First-principles data

When an O dangling bond with a single Al back neighbor near the interface of an amorphous Al2O3 film on monolayer MoS2 (0.3 Å into the amorphous Al2O3 from interface 2) is calculated with HSE06+D3(BJ) (remark: one site in one model; the carrier is trapped on other atoms nearby; this method missed its lab check), the isotropic HFCC (95Mo) of the atom with the largest spin population, charge state 0 is 13.3 MHz.